Simulation summary

BaMg₂N₂ (space group P3̄m1); vdW-DF-cx; calculated bandgap energy: 0.90 eV
ZnSiO3 (space group R3c); MACE-MPA-0+D3(BJ) (machine-learned potential); min. optical phonon freq. at Γ (imag. as negative): 83.85 cm-1
ordered GaSn₀.₂₅Ge₀.₇₅Se (space group Cm); r2SCAN+D3(BJ) (remark: doubtful: it includes the strain energy of another functional's geometry); formation energy: -0.37 eV/atom
hexagonal InGaO3 (space group P63/mmc), +1.5% shear strain between [0001] and [11-20]; DFT-PBEsol; ΔE vs. the undeformed cell: 0.752 meV atom⁻¹; stress in shear: 1.391 GPa